[DFT-r2SCAN] ZnAgAu6Sr2 [C2/m]: DOS within ~0.4 eV of E_F = 0.344 states/eV per atom
[r2SCAN+SOC] PtRh2Mg [P4/mmm], V_Pt×, 32-atom cell: DOS within ~0.4 eV of E_F = 0.862 states/eV per atom
[DFT-HSE06] AlGa3Ni3Pd [R3], Ga_Pd×, 32-atom cell: DOS within ~0.4 eV of E_F = 0.160 states/eV per atom
[DFT-r2SCAN] Zr3HfN4 [C2/m]: DOS within ~0.4 eV of E_F = 0.310 states/eV per atom
[rev-vdW-DF2] Al16Ru7Ti6 [Fm-3m], Al_Ti×, 29-atom cell: DOS within ~0.4 eV of E_F = 0.529 states/eV per atom
[DFT-HSE06] indium metal (In) [I4/mmm], Li_In, 1 in 32: DOS within ~0.4 eV of E_F = 0.391 states/eV per atom
[DFT (LDA)] MoTi2Si2 [P4/mbm]: DOS within ~0.4 eV of E_F = 0.521 states/eV per atom
[DFT-HSE06] AgPt8 [I4/mmm]: DOS within ~0.4 eV of E_F = 0.804 states/eV per atom